Computed values

Crystal & System & Method & Remark & Distance from La to its nearest atom [Å] \\
\hline
interstitial La in low-density vitreous SiO2 & charge 0, mean over cells' lowest sites & r²SCAN & this method missed its lab check; the glass is a bond-switching model & 2.16 \\